When a neutral vacancy on the Rh sublattice (V_Rh) in trigonal RhBa2 [P-3m1, No. 164] (27-atom supercell, Ba-rich conditions) is calculated with PET-OMat-S (machine-learned potential), the formation energy E_f is -0.73 eV.
When the (100) surface of SnGe3 [C2] (16.7 Å film, hydrogen-capped) is calculated with hybrid DFT (HSE06), the E_vac − E_CBM is 3.69 eV.
When vanadium-site Ta (Ta_V) (9-fold site) in tetragonal AlV3 [P4/mmm, No. 123] (Ta doping level: 8.33%) is calculated with hybrid DFT (HSE06), the density of states N(E) averaged over approximately EF ± 0.4 eV is 0.519 states/eV per atom.
When the (010) face of monoclinic ScVO4 (scandium vanadate) [P2/c, No. 13] (10.4-Å-thick slab) is calculated with DFT (r2SCAN), the VBM depth below vacuum is 7.94 eV.
We ran HSE12 on Fe-site Cr (Cr_Fe) in cubic Zn4FeZr [F-43m, No. 216] (1 out of 4) (remark: doubtful: the moment doesn't fit the electron count, so bands are partly filled on this k-mesh) and found that its calculated energy gap between occupied and unoccupied states is 0.000 eV, its total magnetization of the cell is 5.5 μ_B and its largest on-site spin moment is 3.463 μ_B.
When tetragonal Ni2RhFe(100) [I4/mmm, No. 139] (8.9-Å-thick slab) is calculated with DFT (PBEsol), the density of states N(E) averaged over approximately EF ± 0.2 eV is 1.080 states/eV per atom, the spin polarization near the Fermi level is -29.33 % and the largest on-site spin moment is 3.140 μ_B.
When the (010) surface of RbAu2AsS4 [I222] (11.8 Å film) is calculated with DFT (r2SCAN), the E_vac − E_CBM is 3.93 eV.
When a neutral vacancy on the O sublattice (V_O) (next to 2 Fe and 2 Zr) in orthorhombic ZrFe2O5 [Cmcm, No. 63] (48-atom supercell) is calculated with hybrid DFT (HSE06) (remark: doubtful: the result may owe much to the strain of another method's geometry), the calculated largest energy gap near the Fermi level is 1.688 eV and the calculated energy gap between occupied and unoccupied states is 0.725 eV.
We ran evGW0@r²SCAN on a sheet of CdI2-type CaI2 [P-3m1] (2 layers) and found that its calculated energy gap is 7.33 eV. Experimentally, bulk CaI2 (P-3m1) has a band gap of 6.0 eV.
We ran hybrid DFT (HSE06) on a neutral vacancy on the N sublattice (V_N) (next to 3 Ge and 1 Si) in rhombohedral HfGe3Si2N8 [R3m, No. 160] (28-site supercell, all Δμ = 0 relative to the elemental phases) (remark: doubtful: it includes the strain energy of another functional's geometry) and found that its formation energy E_f is 3.98 eV.
When monoclinic TiZr3Te12 [Cm, No. 8] is calculated with HSE06+D3(BJ), the calculated energy gap is 0.00 eV.
We ran DFT (r2SCAN) on trigonal ZnVSrF6(11-20) [P312, No. 149] (8.1-Å-thick slab) and found that its magnetic moment is 0.33 μB per atom.
When BaSrPt [F-43m] is calculated with SevenNet-l3i5+D3(BJ) (machine-learned potential), the K0 is 32 GPa.
We ran hybrid DFT (HSE06) on Mg-site Se (Se_Mg) in cubic Mg2C (dimagnesium carbide) [Fm-3m, No. 225] (Se doping level: 3.85%) (remark: doubtful: the cell's symmetry or starting geometry may have kept it from a lower structure) and found that its cell parameter a is 5.449 Å, its ⟨dNN⟩ (dopant site, 4-fold coordination) is 2.405 Å and its relative variation of the volume per atom is 1.929 %.
When monoclinic GaV4Ta4Ge3 [P2/m, No. 10] is calculated with hybrid DFT (HSE06), the mean atomic volume is 15.0 A^3/atom.
We ran r²SCAN+rVV10 on a sheet of MnGeS4 [C2/m] (2 layers) and found that its magnetic moment is 0.49 μB per atom.
We ran r²SCAN+D3(BJ) on NbSnTe3Se [Pm] and found that its mean atomic volume is 29.3 A^3/atom.
When tetragonal InMgPt4La4 [P4/m, No. 83] is calculated with DFT (LDA) (remark: doubtful), the alloy formation enthalpy from the P4/mbm parent compounds La2Pt2In and La2Pt2Mg is 0.177 meV/atom.
When monoclinic Ni2Pt6Nb(100) [C2/m, No. 12] (16.5-Å-thick slab) is calculated with DFT (r2SCAN), the γ_surf is 1.90 J m-2.
When rhombohedral LuLiC2O6 [R-3, No. 148] is calculated with hybrid DFT (HSE06), the calculated largest energy gap near the Fermi level is 6.572 eV and the calculated energy gap between occupied and unoccupied states is 6.572 eV.
When C14 Laves phase Tc2Sc(10-10) (13.5-Å-thick slab) is calculated with r²SCAN+SOC, the density of states N(E) averaged over approximately EF ± 0.2 eV is 0.899 states/eV per atom.
We ran hybrid DFT (HSE06) on monoclinic InCdLiSe3(010) [Cm, No. 8] (6.3-Å-thick slab) and found that its calculated energy gap is 2.54 eV.
When cubic Ti3Sb(311) [Pm-3m, No. 221] (12.4-Å-thick slab) is calculated with PET-OMat-S (machine-learned potential), the γ_surf is 1.43 J m-2.
We ran hybrid DFT (HSE06) on zircon-type lutetium orthovanadate and found that its cell parameter a is 7.036 Å and its unit-cell edge length c is 6.210 Å. Experiment gives it a = 7.026, c = 6.231 Å (zircon).